Computed values

YLaTe2O2 (space group Aea2, orthorhombic) by SevenNet-0 (machine-learned potential) -> formation energy -2.4 eV/atom
ZrTiMo2C4 (space group C2/m) by SevenNet-l3i5 (machine-learned potential) (remark: without LO-TO splitting) -> highest zone-center phonon 720 cm-1
LuScCl4Br2 (space group C2) by PET-MAD-S 1.6+D3(BJ) (machine-learned potential) -> volume 29 Å³/atom
Fe4PtPd2Ni3 (space group P4mm) by PBEsol -> elastic constant C13 168.3 GPa, elastic constant C33 294.4 GPa, elastic constant C44 116.7 GPa, largest spin moment on one atom 2.819 μB, Poisson's ratio (Hill average) 0.312, longitudinal speed of sound in a polycrystal 5.537 km/s
NaN3 (sodium azide) (space group R-3m, rhombohedral), O dopant on a N site (ON) (4-fold site), 1 in 39 by BEEF-vdW (remark: doubtful: it includes the strain energy of another functional's geometry) -> substitution energy 0.9 eV
Cd5S3Se2 (space group Immm), (100) surface, 5.8 Å film by r2SCAN -> density of states within about 0.2 eV of the Fermi level 0.229 states/eV per atom
In2TeS (space group R3m), sheet, 3 layers by TASK -> calculated smallest direct gap 1.042 eV
orthorhombic yttrium nickelate by r2SCAN -> volume 10 Å³/atom